Computed values

## NSb2Sr4 (I4/mmm, no. 139)
r2SCAN+rVV10 results
Sr–N nearest-neighbor distance: 2.52 angstrom
Sr–Sb nearest-neighbor distance: 3.36 angstrom